Calculated properties

We ran r2SCAN on In_Si in 3C-carborundum (space group No. 216) (q = -1) and found that its distance from In to C (the 4 nearest C) is 2.12 Å and its stretching force constant between In and C (the 4 nearest C) is 10.5 eV/Å².